Calculated properties

According to rev-vdW-DF2, Mg2SeTe in P4/mmm (remark: doubtful) has a hole mass (harmonic mean over directions) of 0.482 m_e.

At the DFT (r2SCAN) level, Y3LuCo4 in Cm (pressurized to 5 GPa) shows a lattice constant a of 7.963 Å, a lattice constant b of 7.534 Å, a lattice constant c of 5.336 Å, a density of 7.575 g/cm³, a mean distance to the nearest neighbour of 2.509 Å and a shortest distance from Co to its first shell of neighbours of 2.192 Å.